Simulation summary

## Hf(MeCp)2Me(OMe) adsorbed on Si(100)-(2×1), with one Cl on each dimer atom, coverage 0.42 per nm², reacted: split into HfC13H17OCl (with Cl from the surface, unbound) and CH3 (on Si), 1 Hf-C bond opened
rev-vdW-DF2//r2SCAN+rVV10 results
remark: not checked against measurements; other products may be lower
reaction energy for chemisorption from the gas, with reaction at the surface (negative = exothermic): -1.78 eV

## HfCl4 adsorbed on bare Ti(0001), coverage 0.84 per nm², reacted: split into HfCl2 (on Ti) and 2 × Cl (on Ti), 2 Hf-Cl bonds opened
r2SCAN+rVV10 results
remark: this method missed its lab check; the slab's magnetism is unchecked; the slab's magnetism is probably much exaggerated; other products may be lower
reaction energy for chemisorption from the gas, with reaction at the surface (negative = exothermic): -4.75 eV

## CF2 adsorbed on hydroxylated hexagonal La2O3(0001) with 10.0 OH per nm², coverage 0.83 per nm², reacted: split into CO (with O from the surface, unbound) and 2 × F (on La), 2 C-F bonds opened
HSE06-D3//r2SCAN+rVV10 results
remark: not checked against measurements; one of several forms of this termination; the surface is metastable, as it has a lower form; other products may be lower
reaction energy for chemisorption from the gas, with reaction at the surface (negative = exothermic): -4.40 eV

## SF6 on the TiN(111) surface passivated by a complete layer of NH where the next N layer would be, coverage 1.08 per nm², reacted: split into SF4 (unbound) and 2 × F (on Ti), 2 S-F bonds opened
r2SCAN+rVV10 results
remark: not checked against measurements; an idealized termination; other products may be lower
reaction energy for chemisorption from the gas, with reaction at the surface (negative = exothermic): -3.07 eV

## atomic H adsorbed on amorphous SiO2 with 2.1 OSiMe3 and 2.1 OH per nm², coverage 0.69 per nm², reacted: CH4 (with CH3 from the surface, unbound)
rev-vdW-DF2//r2SCAN+rVV10 results
remark: not checked against measurements; one small patch, and a learned potential made the glass; the surface is metastable, as it has a lower form; other products may be lower
reaction energy for chemisorption from the gas, with reaction at the surface (negative = exothermic): -0.98 eV

## Br2 adsorbed on bare Cu(111), coverage 1.14 per nm², reacted: split into 2 × Br (on Cu), 1 Br-Br bond opened
RPBE results
remark: the same calculation in r2SCAN+rVV10 missed its lab check
reaction energy for chemisorption from the gas, with reaction at the surface (negative = exothermic): -2.95 eV

## Si2H6 adsorbed on bare CoSi2(111), ending in a Si-Co-Si trilayer, coverage 0.91 per nm², reacted: split into SiH3 (on Co) and SiH3 (on Co and Si), 1 Si-Si bond opened
vdW-DF2 results
remark: not checked against measurements; other products may be lower
reaction energy for chemisorption from the gas, with reaction at the surface (negative = exothermic): -0.54 eV

## SiH2(NEt2)2 adsorbed on fluorinated wurtzite ZnO(10-10), with 11.9 F per nm², coverage 0.50 per nm², reacted: its Si on 1 F, rearranged, and in the adsorbate 1 Si-H bond opened and 1 N-H bond formed, and in the surface 1 Zn-F bond opened and 1 Zn-F bond formed
rev-vdW-DF2//r2SCAN+rVV10 results
remark: not checked against measurements; electrons probably enter the slab's conduction band, so it's sensitive to the cell and method; the surface is metastable, as it has a lower form; other products may be lower
reaction energy for chemisorption from the gas, with reaction at the surface (negative = exothermic): -1.97 eV

## Ti(NMe2)4 adsorbed on bare amorphous InGaZnO4, coverage 0.86 per nm², reacted: split into TiC6H18N3 (on O and Zn) and C2H6N (on Ga), 1 Ti-N bond opened
r2SCAN+rVV10 results
remark: not checked against measurements; one small patch, and a learned potential made the glass; other products may be lower
reaction energy for chemisorption from the gas, with reaction at the surface (negative = exothermic): -3.96 eV

## H2O2 on bare beta-Ga2O3(010), coverage 0.73 per nm², reacted: split into O2 (on Ga) and 2 × H (on O), 2 O-H bonds opened
ωB97M-V//r2SCAN+rVV10 results
remark: the surface is metastable, as it has a lower form; other products may be lower
reaction energy for chemisorption from the gas, with reaction at the surface (negative = exothermic): -3.33 eV

## SiH3(NEt2) adsorbed on hydroxylated anatase TiO2(001), with 4.7 terminal OH per nm², coverage 0.78 per nm², reacted: SiC4H14N (with H from the surface, unbound)
ωB97M-V//r2SCAN+rVV10 results
remark: not checked against measurements; the real surface's reconstruction is left out; other products may be lower
reaction energy for chemisorption from the gas, with reaction at the surface (negative = exothermic): -0.99 eV

## CF2 adsorbed on Ru(0001), with a full layer of H in fcc hollows, coverage 0.99 per nm², reacted: CHF2 (with H from the surface, on Ru)
vdW-DF2 results
remark: not checked against measurements; other products may be lower
reaction energy for chemisorption from the gas, with reaction at the surface (negative = exothermic): -1.77 eV

## HBr adsorbed on bare β-Si3N4(0001), coverage 0.67 per nm², reacted: split into Br (on Si) and H (on N), 1 Br-H bond opened
RPBE-D3//r2SCAN+rVV10 results
remark: not checked against measurements; the surface is metastable, as it has a lower form; other products may be lower
reaction energy for chemisorption from the gas, with reaction at the surface (negative = exothermic): -3.22 eV

## F2 adsorbed on the bare (110) facet of W, coverage 0.88 per nm², reacted: split into 2 × F (on W), 1 F-F bond opened
vdW-DF2 results
remark: the same calculation in r2SCAN+rVV10 missed its lab check
reaction energy for chemisorption from the gas, with reaction at the surface (negative = exothermic): -7.93 eV

## HF adsorbate on a clean amorphous Al2O3 substrate, coverage 0.90 per nm², reacted: split into F (on Al) and H (on O), 1 F-H bond opened
rev-vdW-DF2//r2SCAN+rVV10 results
remark: not checked against measurements; one small patch, and a learned potential made the glass; other products may be lower
reaction energy for chemisorption from the gas, with reaction at the surface (negative = exothermic): -2.43 eV

## CF2 adsorbed on the Ir(111)(2×2)-O surface with O in fcc hollows at 1/4 ML, coverage 0.98 per nm², reacted: split into CF (on Ir and O) and F (on Ir), 1 C-F bond opened
vdW-DF2 results
remark: not checked against measurements; other products may be lower
reaction energy for chemisorption from the gas, with reaction at the surface (negative = exothermic): -2.88 eV

## SiHMe3 adsorbed on bare AlN(10-10), coverage 1.08 per nm², reacted: split into SiC2H7 (on Al and N) and CH3 (on Al), 1 Si-C bond opened
r2SCAN+rVV10 results
remark: not checked against measurements; other products may be lower
reaction energy for chemisorption from the gas, with reaction at the surface (negative = exothermic): -2.80 eV

## H2S adsorbed on the clean adatom–rest-atom reconstructed Ge(111)-(2×2) surface, coverage 0.60 per nm², reacted: split into SH (on Ge) and H (on Ge), 1 S-H bond opened
RPBE-D3//r2SCAN+rVV10 results
remark: the same calculation in r2SCAN+rVV10 missed its lab check; other products may be lower
reaction energy for chemisorption from the gas, with reaction at the surface (negative = exothermic): -1.46 eV

## CF adsorbed at the bare (110) facet of NiAl, coverage 1.08 per nm², reacted: split into C (on Al and Ni) and F (on Al), 1 C-F bond opened
RPBE results
remark: the same calculation in r2SCAN+rVV10 missed its lab check; other products may be lower
reaction energy for chemisorption from the gas, with reaction at the surface (negative = exothermic): -4.92 eV

## SiCl4 adsorption on GaAs(110) bearing Ga–OH and As–H terminations, one per top atom, coverage 0.74 per nm², reacted: split into SiOHCl3 (with OH from the surface, unbound) and Cl (on Ga), 1 Si-Cl bond opened
rev-vdW-DF2//r2SCAN+rVV10 results
remark: not checked against measurements; the surface is metastable, as it has a lower form; other products may be lower
reaction energy for chemisorption from the gas, with reaction at the surface (negative = exothermic): -1.75 eV

## H2O adsorbed on bare Nb(110), coverage 0.81 per nm², reacted: split into OH (on Nb) and H (on Nb), 1 O-H bond opened
r2SCAN+rVV10 results
remark: this method missed its lab check; other products may be lower
reaction energy for chemisorption from the gas, with reaction at the surface (negative = exothermic): -3.32 eV

## MeOH adsorbed on bare θ-TaN(0001), ending in Ta, coverage 1.12 per nm², reacted: split into CH3O (on Ta) and H (on Ta), 1 O-H bond opened
rev-vdW-DF2 results
remark: the same calculation in r2SCAN+rVV10 missed its lab check; the surface is metastable, as it has a lower form; other products may be lower
reaction energy for chemisorption from the gas, with reaction at the surface (negative = exothermic): -3.47 eV

## CF2 adsorbed on the hydroxylated monoclinic HfO2 (-111) surface (2.3 terminal OH/nm² and 2.3 bridging OH/nm²), coverage 0.76 per nm², reacted: split into CHF (with H from the surface, on O) and F (on Hf), 1 C-F bond opened
HSE06-D3//r2SCAN+rVV10 results
remark: not checked against measurements; other products may be lower
reaction energy for chemisorption from the gas, with reaction at the surface (negative = exothermic): -2.81 eV

## HF adsorbed on fluorinated bixbyite Y2O3(111), with 3.1 bridging F per nm², coverage 0.52 per nm², reacted: split into F (on Y) and H (on O), 1 F-H bond opened
HSE06-D3//r2SCAN+rVV10 results
remark: not checked against measurements; other products may be lower
reaction energy for chemisorption from the gas, with reaction at the surface (negative = exothermic): -2.33 eV

## MoOCl4 adsorbed at the bare (111) facet of Cu2O, coverage 0.81 per nm², reacted: split into MoOCl3 (on Cu and O) and Cl (on Cu), 1 Mo-Cl bond opened
HSE06-D3//r2SCAN+rVV10 results
remark: not checked against measurements; the surface is metastable, as it has a lower form; other products may be lower
reaction energy for chemisorption from the gas, with reaction at the surface (negative = exothermic): -5.05 eV

## AlMe2Cl adsorbed on bare bixbyite In2O3(111), coverage 0.56 per nm², reacted: split into AlCH3Cl (on O) and CH3 (on O), 1 Al-C bond opened
rev-vdW-DF2//r2SCAN+rVV10 results
remark: not checked against measurements; electrons probably enter the slab's conduction band, so it's sensitive to the cell and method; counts from the monomer, though the vapour can be largely dimers; other products may be lower
reaction energy for chemisorption from the gas, with reaction at the surface (negative = exothermic): -3.11 eV

## dimethylaminosilane on a clean rhodium (111) surface, coverage 1.01 per nm², reacted: split into SiC2H6N (on Rh) and 3 × H (on Rh), 3 Si-H bonds opened
rev-vdW-DF2 results
remark: the same calculation in r2SCAN+rVV10 missed its lab check
reaction energy for chemisorption from the gas, with reaction at the surface (negative = exothermic): -4.06 eV

## 1,3-dimethylimidazol-2-ylidene adsorbed on Co(0001), with a full layer of H in fcc hollows, coverage 1.19 per nm², reacted: C5H9N2 (with H from the surface, unbound)
vdW-DF2 results
remark: not checked against measurements; other products may be lower
reaction energy for chemisorption from the gas, with reaction at the surface (negative = exothermic): -1.44 eV

## benzaldehyde adsorbed on Si0.5Ge0.5(100)-(2×1), with one H on each dimer atom, coverage 0.82 per nm², reacted: C7H7O (with H from the surface, on Si)
ωB97M-V//r2SCAN+rVV10 results
remark: not checked against measurements; one random arrangement of the alloy; other products may be lower
reaction energy for chemisorption from the gas, with reaction at the surface (negative = exothermic): -1.87 eV

## Ta(NMe2)5 adsorbed on Mo(110), with half a layer of O in threefold hollows (2×1), coverage 0.89 per nm², reacted: split into TaC8H24N4 (on Mo and O) and C2H6N (on Mo), 1 Ta-N bond opened
r2SCAN+rVV10 results
remark: not checked against measurements; other products may be lower
reaction energy for chemisorption from the gas, with reaction at the surface (negative = exothermic): -2.40 eV